First-principles data

At the MACE-MPA-0 (machine-learned potential) level, Ba2Ir3O8 (C2/m) (-1.2% (001) biaxial strain) shows a mean atomic volume of 15.5 Å³ per atom.
At the HSE06+D3(BJ) level, LaIBr (P2_1/m) shows a mean atomic volume of 34.2 Å³ per atom.
According to EAM (force field), CoAg6Cu5 (Immm) has a mean atomic volume of 14.8 Å³ per atom.
According to MACE-MPA-0 (machine-learned potential), VGe2 (Fddd) has a mean atomic volume of 15.8 Å³ per atom.